## α-cristobalite SiO2(101) surface with 4.9 single silanol groups per nm², band of the O-H stretch of hydrogen-bonded OH bonded to Si (one mode per cell) at the reacting site before the step Y-O-H* + HfCl4 → Y-O-HfCl3* + HCl (earlier: YCp3 binds at O-H and loses Cp as CpH, then H2O replaces the grafted group's Cp with OH, releasing CpH (twice)), cell covering 1.6 square nanometres
DFT-PBEsol results
remark: not checked against measurements; one OH had gained or lost an atom beforehand, which the equation doesn't show
infrared intensity (per cell, field normal to the surface): 280 km/mol